DFT results

When MgZn2N2 (P-3m1) is calculated with phonons at Γ and the response to a field (r2SCAN), the static permittivity, as AMSET was given it is 31.6 and the polar phonon's effective energy is 63 meV.
We ran phonons at Γ and the response to a field (r2SCAN) on Cu2CdSiTeS3 (Cm) and found that its static permittivity, as AMSET was given it is 10.6 and its polar phonon's effective energy is 26 meV.
When Bi1 Na1 Se2 (Fd-3m) (temperature: 600, bands: hse06, carriers: electrons, doping: 19) is calculated with phonons at Γ and the response to a field (r2SCAN+rVV10), the static permittivity, as AMSET was given it is 45.1 and the polar phonon's effective energy is 20 meV.
We ran phonons at Γ and the response to a field (r2SCAN) on Sc1 Se2 Te2 Y1 (P-1) (temperature: 600, bands: hse06, carriers: electrons, doping: 19) and found that its static permittivity, as AMSET was given it is 31.6.
When scheelite-type RbTcO4 (I41/a) (temperature: 900, bands: hse06, carriers: electrons, doping: 19) is calculated with phonons at Γ and the response to a field (r2SCAN), the static permittivity, as AMSET was given it is 5.1 and the polar phonon's effective energy is 21 meV.
We ran phonons at Γ and the response to a field (r2SCAN) on calcium antimonide (P-3m1) (temperature: 900, bands: hse06, carriers: holes, doping: 19) and found that its static permittivity, as AMSET was given it is 14.6 and its polar phonon's effective energy is 23 meV.
We ran phonons at Γ and the response to a field (r2SCAN+rVV10) on vanadium pentoxide (Cc) (temperature: 900, bands: hse06, carriers: electrons, doping: 19) and found that its static permittivity, as AMSET was given it is 26.7 and its polar phonon's effective energy is 82 meV.
We ran phonons at Γ and the response to a field (r2SCAN+rVV10) on arsenic telluride (Pnn2) (temperature: 300, bands: hse06, carriers: holes, doping: 19) and found that its static permittivity, as AMSET was given it is 19.4 and its polar phonon's effective energy is 13 meV.